DFT results

r2SCAN predicts that the (02-21) surface of La3Cu3BiAs3 (space group R3c) (remark: may be polar) has a specific surface energy of 0.91 J/m^2.
r2SCAN+rVV10 predicts that the (110) surface of SbOF (space group P21/c) has a specific surface energy of 0.27 J/m^2.
r2SCAN predicts that CsSc2SbO6(0001) (space group R-3, No. 148) has a specific surface energy of 0.27 J/m^2.
r2SCAN gives SrMo2O7(010) (space group C2/c, No. 15) a specific surface energy of 0.22 J/m^2.